Computed values

At the r2SCAN+rVV10 level, Bi2MgO6(100) with a hexagonal CdS(11-20) overlayer shows a work of interfacial separation of 1.24 J m⁻², a shortest interfacial contact distance of 1.61 Å and an interfacial dipole of -0.338 eV.
According to r2SCAN+rVV10, Pd(001) on NbN(001) (rock salt structure) has a work of separation (WoS) of 2.94 J m⁻², an effective work of adhesion min(W_sep, 2γ_metal) of 2.94 J m⁻², an equilibrium contact angle of 66.3 ° and an equilibrium interface separation deq of 1.99 Å.
At the r2SCAN+rVV10 level, RbAlF4(111) with a Cs2PaF7(20-1) overlayer, lattice match 2 shows a work of interfacial separation of 0.746 J m⁻², a shortest interfacial contact distance of 1.83 Å and an interfacial dipole of -0.819 eV.
According to r2SCAN+rVV10, ScPO4(100) with a Te(10-10) overlayer has a work of interfacial separation of 0.352 J m⁻², a shortest interfacial contact distance of 3.13 Å and an interfacial dipole of -0.638 eV.
According to r2SCAN+rVV10, Ru(10-11) with a TaTe2(20-1) overlayer has a work of interfacial separation of 1.90 J m⁻², a shortest interfacial contact distance of 2.56 Å and a CPD of -0.0710 eV.
At the r2SCAN+rVV10 level, ZnSiAs2(101) with a CrN(100) overlayer shows a work of interfacial separation of 0.583 J m⁻², a shortest interfacial contact distance of 2.03 Å and an interfacial dipole of -0.531 eV.
At the r2SCAN+rVV10 level, orthorhombic BaTiO3(010) with an AlF3(10-14) overlayer shows a work of interfacial separation of 1.34 J m⁻², a shortest interfacial contact distance of 1.82 Å and an interfacial dipole of 3.23 eV.
According to r2SCAN+rVV10, R-3m AgScO2(01-12) on Fm-3m PbS(100) has a work of interfacial separation of 0.618 J m⁻², a shortest interfacial contact distance of 2.44 Å and an interfacial dipole of -0.132 eV.
At the r2SCAN+rVV10 level, Ga(001) with a PtTe(0001) overlayer shows a work of interfacial separation of 0.682 J m⁻², a shortest interfacial contact distance of 2.86 Å and a CPD of 0.456 eV.
At the r2SCAN+rVV10 level, TiC(100) with an YP(100) overlayer shows a work of interfacial separation of 1.14 J m⁻², a shortest interfacial contact distance of 1.86 Å and a CPD of -0.445 eV.
According to r2SCAN+rVV10, Fm-3m Al(100) on P63/mmc ScTe(10-10) has a work of interfacial separation of 0.653 J m⁻², a shortest interfacial contact distance of 2.81 Å and a CPD of 0.738 eV.
According to r2SCAN+rVV10, SnO2(100) with a Si3Ge(110) [diamond structure (100)] overlayer has a work of interfacial separation of 1.99 J m⁻², a shortest interfacial contact distance of 1.66 Å and an interfacial dipole of -1.23 eV.
According to r2SCAN+rVV10, CuGaTe2(103) with an Al(100) overlayer, lattice match 3 (remark: this method failed a lab check: work of separation) has a work of interfacial separation of 1.07 J m⁻².
At the r2SCAN+rVV10 level, Pm-3m CoGa(110) on Pm-3m Ni3Si(110) shows a work of interfacial separation of 3.81 J m⁻², a shortest interfacial contact distance of 2.31 Å and a CPD of 0.533 eV.
At the r2SCAN+rVV10 level, LaOCl(001) with a Ni3Se2(10-11) overlayer (remark: this method failed a lab check: work of separation) shows a work of interfacial separation of 0.683 J m⁻².
According to r2SCAN+rVV10, Pc Ag2ZnSiS4(010) on I4/mmm Cs2HgO2(101) has a work of interfacial separation of 0.189 J m⁻², a shortest interfacial contact distance of 3.59 Å and an interfacial dipole of 0.493 eV.
According to r2SCAN+rVV10, FeF2(001) with a MgF2(100) overlayer, lattice match 2 has a work of interfacial separation of 0.880 J m⁻², a shortest interfacial contact distance of 1.93 Å and an interfacial dipole of 2.10 eV.
At the r2SCAN+rVV10 level, Ta3N5(110) with a CaHCl(001) overlayer shows a work of interfacial separation of 0.374 J m⁻², a shortest interfacial contact distance of 3.03 Å and an interfacial dipole of -0.368 eV.
At the r2SCAN+rVV10 level, ZnAl2S4(100) with a Cu(100) overlayer (remark: this method failed a lab check: work of separation) shows a work of interfacial separation of 1.43 J m⁻².
According to r2SCAN+rVV10, the Zn(0001)/ZrO2(110) (polar orthorhombic hafnia structure) interface (remark: this method failed a lab check: a work of adhesion's change between two substrates) has a work of separation (WoS) of 0.940 J m⁻².
According to r2SCAN+rVV10, tetragonal ZrO2(100) with a ZnTe(110) overlayer, lattice match 3 has a work of interfacial separation of 0.426 J m⁻², a shortest interfacial contact distance of 1.96 Å and an interfacial dipole of 1.12 eV.
According to r2SCAN+rVV10, MoP(0001) with a Zr5Al3C(0001) overlayer has a work of interfacial separation of 4.43 J m⁻², a shortest interfacial contact distance of 2.66 Å and a CPD of -0.0191 eV.
At the r2SCAN+rVV10 level, ScNbO4(010) with a Mg2SiO4(010) overlayer shows a work of interfacial separation of 1.72 J m⁻², a shortest interfacial contact distance of 1.92 Å and an interfacial dipole of -0.0543 eV.
At the r2SCAN+rVV10 level, AuBr(001) with a SnO2(110) overlayer shows a work of interfacial separation of 0.281 J m⁻², a shortest interfacial contact distance of 2.90 Å and an interfacial dipole of 0.526 eV.